Q: What does HSE06 ΔSCF on r2SCAN+rVV10 geometries give for a C atom (in a molecule with no bond to the surface; bonded to 3 H and Si) of intact adsorbed SiMe(OMe)3 on α-cristobalite SiO2(101) with 4.9 single silanols per nm² (coverage 0.61 per nm²) (remark: its lab check passed, but had no case like this)?
A: The C 1s core-level binding energy (CLBE, from the surface's pre-adsorption vacuum level, aligned to one measured peak) is 290.91 eV.